Simulation summary

r2SCAN+rVV10 run on KF(100)/Bi2GeO5(110) junction, coincidence cell 2 finished: work of separation = 0.428 J/m², shortest distance across = 2.24 Å, interface dipole = -0.751 eV
r2SCAN+rVV10 run on Mg2Si(110)/Si(110) junction, coincidence cell 3 finished: work of separation = 2.01 J/m², shortest distance across = 2.40 Å, interface dipole = -1.16 eV
r2SCAN+rVV10 run on Ir4Si5(001)/SrO(100) junction (remark: this method failed a lab check: work of separation) finished: work of separation = 1.75 J/m²
r2SCAN+rVV10 run on Ti(0001)/t-ZrO2(100) junction, coincidence cell 4 (remark: this method failed a lab check: work of separation) finished: work of separation = 2.60 J/m²